DFT results

Sc4Ru3Pd (I41/amd) by PET-MAD-S 1.6 (machine-learned potential) => isotropic aggregate V$_S$ 2.902 km s⁻¹, elastic Debye temperature θ$_D$ 377.7 K
Ta2Ir5RuSi4 (I4/mmm) by DFT (PBEsol) => V/N 13.7 Å³ per atom
GaIn$_7$S$_4$Se$_4$ (#156) by PBEsol+D3(BJ) => calculated energy band gap 0.53 eV
strontium lutetium hafnium oxide SrLu$_2$HfO$_6$ (#148) by DFT (PBEsol) => V/N 14.7 Å³ per atom